First-principles data

Q: What does r2SCAN+rVV10 give for a surface Al atom (bonded to 4 O, and to O of the adsorbate; 1.6 Å below the adsorbate-free surface's top heavy atom) beside intact adsorbed acetic acid on (0001) face of alpha-phase Al₂O₃, hydroxylated to 5.1 terminally bound and 5.1 bridge-bonded OH per nm² (coverage 0.73 per nm²) (remark: a bond of the surface opens)?
A: The d_min(Al–O) is 1.74 Å, the d_max(Al–O) is 1.96 Å and the Al(surface)-O(adsorbate) bond distance is 1.92 Å.